Calculated properties

When the (100) surface of D023 MgAg3 (space group I4/mmm) (8.1 Å film) is calculated with DFT (PBEsol), the work function is 4.06 eV. We ran r2SCAN+D3(BJ) on Ti<sub>4</sub>N<sub>3</sub>(100) (space group I4/mmm, tetragonal) (6.3 Å film) and found that its surface energy is 2.07 J/m2.